NbLi2O3 (space group C2/m, no. 12)
functional: HSE06 with spin–orbit coupling
carrier concentration n = p in the undoped material at 900 K: 2e+16 per cm³

Na6WP4 (space group P63mc)
functional: r2SCAN with spin–orbit coupling
remark: The undoped crystal's own electrons and holes change the coefficient by 10 μV/K or more up to 10¹⁸ per cm³ at 900 K, and the second set's often at heavier doping and lower temperature too. Those values hang on the gap, and on giving electrons and holes the same relaxation time. r2SCAN usually makes a gap too narrow. HSE06 gives these bands a gap of 1.80 eV
carrier concentration n = p in the undoped material at 900 K: 1.3e+17 per cm³

Ni4Zr3Ge4 (space group Immm, no. 71)
functional: HSE06 with spin–orbit coupling
carrier concentration n = p in the undoped material at room temperature: 6.4e+20 per cm³
carrier concentration n = p in the undoped material at 600 K: 8e+20 per cm³
carrier concentration n = p in the undoped material at 900 K: 1e+21 per cm³

PbCl2-type ThS2 (space group Pnma, no. 62)
functional: r2SCAN with spin–orbit coupling
carrier concentration n = p in the undoped material at 900 K: 2e+16 per cm³

ordered HgGe0.5Si0.5P2 (space group I-4, no. 82)
functional: HSE06 with spin–orbit coupling
carrier concentration n = p in the undoped material at 900 K: 3.9e+15 per cm³

SnHgCuAgS4 (space group I-4, no. 82)
functional: r2SCAN with spin–orbit coupling
remark: The undoped crystal's own electrons and holes change the coefficient by 10 μV/K or more up to 10¹⁹ per cm³ at 300 K, up to 10²⁰ at 600 K and up to 10²⁰ at 900 K, and the second set's often at heavier doping and lower temperature too. Those values, of which some even have their sign reversed, hang on the gap, and on giving electrons and holes the same relaxation time. r2SCAN usually makes a gap too narrow. HSE06 gives these bands a gap of 0.72 eV
carrier concentration n = p in the undoped material at room temperature: 1.1e+18 per cm³
carrier concentration n = p in the undoped material at 600 K: 6.5e+18 per cm³
carrier concentration n = p in the undoped material at 900 K: 1.8e+19 per cm³

CuPt-ordered InAs0.5P0.5
functional: HSE06 with spin–orbit coupling
carrier concentration n = p in the undoped material at 600 K: 4.2e+15 per cm³
carrier concentration n = p in the undoped material at 900 K: 1e+17 per cm³

AuBa2N (space group R-3m, no. 166)
functional: HSE06 with spin–orbit coupling
carrier concentration n = p in the undoped material at 600 K: 1.3e+16 per cm³
carrier concentration n = p in the undoped material at 900 K: 5.5e+17 per cm³

CdGeAsP (space group I2_12_12_1, no. 24)
functional: r2SCAN with spin–orbit coupling
remark: The undoped crystal's own electrons and holes change the coefficient by 10 μV/K or more up to 10¹⁸ per cm³ at 900 K, and the second set's often at heavier doping and lower temperature too. Those values hang on the gap, and on giving electrons and holes the same relaxation time. r2SCAN usually makes a gap too narrow. HSE06 gives these bands a gap of 1.07 eV
carrier concentration n = p in the undoped material at 600 K: 1.1e+16 per cm³
carrier concentration n = p in the undoped material at 900 K: 2.2e+17 per cm³

GaSc3C (space group Pm-3m, no. 221)
functional: r2SCAN with spin–orbit coupling
remark: The undoped crystal's own electrons and holes change the coefficient by 10 μV/K or more up to 10²⁰ per cm³ at 300 K, up to 10²⁰ at 600 K and up to 10²¹ at 900 K, and the second set's often at heavier doping and lower temperature too. Those values, of which some even have their sign reversed, hang on the overlap, and on giving electrons and holes the same relaxation time. r2SCAN can close a real gap. HSE06 gives these bands no gap
carrier concentration n = p in the undoped material at room temperature: 8.5e+19 per cm³
carrier concentration n = p in the undoped material at 600 K: 1.6e+20 per cm³
carrier concentration n = p in the undoped material at 900 K: 2.9e+20 per cm³

Nb2O3 (space group R-3, no. 148)
functional: HSE06 with spin–orbit coupling
remark: The electrons are so heavy that they may hop rather than move in bands, which the calculation assumes
carrier concentration n = p in the undoped material at room temperature: 1.5e+16 per cm³
carrier concentration n = p in the undoped material at 600 K: 4.3e+18 per cm³
carrier concentration n = p in the undoped material at 900 K: 3.5e+19 per cm³

Bi4Se5S (space group C2/m)
functional: HSE06 with spin–orbit coupling
carrier concentration n = p in the undoped material at room temperature: 3.9e+18 per cm³
carrier concentration n = p in the undoped material at 600 K: 2.3e+19 per cm³
carrier concentration n = p in the undoped material at 900 K: 6.2e+19 per cm³

PtTiO4 (space group I41md)
functional: r2SCAN with spin–orbit coupling
remark: The undoped crystal's own electrons and holes change the coefficient by 10 μV/K or more up to 10¹⁹ per cm³ at 900 K, and the second set's often at heavier doping and lower temperature too. Those values hang on the gap, and on giving electrons and holes the same relaxation time. r2SCAN usually makes a gap too narrow. HSE06 gives these bands a gap of 2.34 eV
carrier concentration n = p in the undoped material at 600 K: 1.3e+16 per cm³
carrier concentration n = p in the undoped material at 900 K: 7.7e+17 per cm³

La2AuAs2O (space group C2/m)
functional: HSE06 with spin–orbit coupling
carrier concentration n = p in the undoped material at room temperature: 6.6e+16 per cm³
carrier concentration n = p in the undoped material at 600 K: 3e+18 per cm³
carrier concentration n = p in the undoped material at 900 K: 1.4e+19 per cm³

tetragonal TlSe (space group I4/mcm)
functional: HSE06 with spin–orbit coupling
carrier concentration n = p in the undoped material at room temperature: 1.9e+15 per cm³
carrier concentration n = p in the undoped material at 600 K: 3.9e+17 per cm³
carrier concentration n = p in the undoped material at 900 K: 3.2e+18 per cm³

GaCd2CuS4 (space group Cm, no. 8)
functional: HSE06 with spin–orbit coupling
carrier concentration n = p in the undoped material at 600 K: 6.3e+14 per cm³
carrier concentration n = p in the undoped material at 900 K: 4.9e+16 per cm³

Ga5P3Se3 (space group Pmm2, no. 25)
functional: r2SCAN with spin–orbit coupling
remark: The undoped crystal's own electrons and holes change the coefficient by 10 μV/K or more up to 10¹⁸ per cm³ at 900 K, and the second set's often at heavier doping and lower temperature too. Those values hang on the gap, and on giving electrons and holes the same relaxation time. r2SCAN usually makes a gap too narrow. HSE06 gives these bands a gap of 1.58 eV
carrier concentration n = p in the undoped material at 600 K: 1.2e+15 per cm³
carrier concentration n = p in the undoped material at 900 K: 7.8e+16 per cm³

Cu3La3Sb4 (space group I-43d, no. 220)
functional: r2SCAN with spin–orbit coupling
remark: The undoped crystal's own electrons and holes change the coefficient by 10 μV/K or more up to 10¹⁹ per cm³ at 600 K and up to 10²⁰ at 900 K, and the second set's often at heavier doping and lower temperature too. Those values, of which some even have their sign reversed, hang on the gap, and on giving electrons and holes the same relaxation time. r2SCAN usually makes a gap too narrow. HSE06 gives these bands a gap of 0.40 eV
carrier concentration n = p in the undoped material at room temperature: 4.8e+16 per cm³
carrier concentration n = p in the undoped material at 600 K: 2.9e+18 per cm³
carrier concentration n = p in the undoped material at 900 K: 1.5e+19 per cm³

TiP-type HfAs (space group P63/mmc)
functional: HSE06 with spin–orbit coupling
carrier concentration n = p in the undoped material at room temperature: 6.5e+20 per cm³
carrier concentration n = p in the undoped material at 600 K: 7.5e+20 per cm³
carrier concentration n = p in the undoped material at 900 K: 8.9e+20 per cm³

IrSbAs (space group P2_1/c, no. 14)
functional: r2SCAN with spin–orbit coupling
remark: The undoped crystal's own electrons and holes change the coefficient by 10 μV/K or more up to 10¹⁸ per cm³ at 900 K, and the second set's often at heavier doping and lower temperature too. Those values hang on the gap, and on giving electrons and holes the same relaxation time. r2SCAN usually makes a gap too narrow. HSE06 gives these bands a gap of 1.22 eV
carrier concentration n = p in the undoped material at 600 K: 1.8e+16 per cm³
carrier concentration n = p in the undoped material at 900 K: 9.3e+17 per cm³

Bi3LaS6 (space group P2_1/m, no. 11)
functional: HSE06 with spin–orbit coupling
carrier concentration n = p in the undoped material at 900 K: 6.1e+16 per cm³

Cu3Au-type Pt3Ti
functional: HSE06 with spin–orbit coupling
carrier concentration n = p in the undoped material at room temperature: 6.8e+20 per cm³
carrier concentration n = p in the undoped material at 600 K: 7.5e+20 per cm³
carrier concentration n = p in the undoped material at 900 K: 8.8e+20 per cm³

Ga2ZnTe3Se (space group P1, no. 1)
functional: HSE06 with spin–orbit coupling
carrier concentration n = p in the undoped material at 900 K: 1.6e+15 per cm³

SnO (space group Pca2_1, no. 29)
functional: r2SCAN with spin–orbit coupling
carrier concentration n = p in the undoped material at 900 K: 1.3e+15 per cm³

BaSe2S (space group P-42_1m, no. 113)
functional: HSE06 with spin–orbit coupling
carrier concentration n = p in the undoped material at 900 K: 1.7e+15 per cm³

ZnGeAsP (space group Cc, no. 9)
functional: HSE06 with spin–orbit coupling
carrier concentration n = p in the undoped material at 900 K: 3.4e+15 per cm³

full-Heusler TiRu2Si
functional: HSE06 with spin–orbit coupling
carrier concentration n = p in the undoped material at 600 K: 4e+16 per cm³
carrier concentration n = p in the undoped material at 900 K: 8.1e+17 per cm³

ordered Mg0.5Hg0.5SiAs2 (space group I-4, no. 82)
functional: HSE06 with spin–orbit coupling
carrier concentration n = p in the undoped material at 900 K: 3.3e+15 per cm³

Pt3Ca2O8 (space group R-3m, no. 166)
functional: r2SCAN with spin–orbit coupling
remark: The undoped crystal's own electrons and holes change the coefficient by 10 μV/K or more up to 10¹⁸ per cm³ at 900 K, and the second set's often at heavier doping and lower temperature too. Those values hang on the gap, and on giving electrons and holes the same relaxation time. r2SCAN usually makes a gap too narrow. HSE06 gives these bands a gap of 2.98 eV
carrier concentration n = p in the undoped material at 900 K: 9e+16 per cm³

Zr2HfSe6 (space group P-3m1, no. 164)
functional: r2SCAN with spin–orbit coupling
remark: The undoped crystal's own electrons and holes change the coefficient by 10 μV/K or more up to 10¹⁸ per cm³ at 600 K and up to 10¹⁹ at 900 K, and the second set's often at heavier doping and lower temperature too. Those values hang on the gap, and on giving electrons and holes the same relaxation time. r2SCAN usually makes a gap too narrow. HSE06 gives these bands a gap of 0.82 eV
carrier concentration n = p in the undoped material at room temperature: 2e+15 per cm³
carrier concentration n = p in the undoped material at 600 K: 8.4e+17 per cm³
carrier concentration n = p in the undoped material at 900 K: 8.4e+18 per cm³

Ba5Sb3F (space group I4/mcm, no. 140)
functional: HSE06 with spin–orbit coupling
carrier concentration n = p in the undoped material at 600 K: 3.4e+15 per cm³
carrier concentration n = p in the undoped material at 900 K: 1.9e+17 per cm³

NiYBC (space group P4/nmm, no. 129)
functional: r2SCAN with spin–orbit coupling
remark: The undoped crystal's own electrons and holes change the coefficient by 10 μV/K or more up to 10²¹ per cm³ at 300 K, up to 10²¹ at 600 K and up to 10²¹ at 900 K, and the second set's often at heavier doping and lower temperature too. Those values, of which some even have their sign reversed, hang on the overlap, and on giving electrons and holes the same relaxation time. r2SCAN can close a real gap. HSE06 gives these bands no gap
carrier concentration n = p in the undoped material at room temperature: 2.2e+21 per cm³
carrier concentration n = p in the undoped material at 600 K: 2.3e+21 per cm³
carrier concentration n = p in the undoped material at 900 K: 2.4e+21 per cm³